First-principles data

Within optB88-vdW//rev-vdW-DF2, the reaction AlCl* + H* → Al* + HCl* on Rh(100) (remark: the same calculation in rev-vdW-DF2 missed its lab check; freeing the products takes more than this barrier; only an estimate, as no saddle converged; a reactant or product has no intact minimum) is found to have a barrier height from the separately adsorbed reactants of 1.83 eV.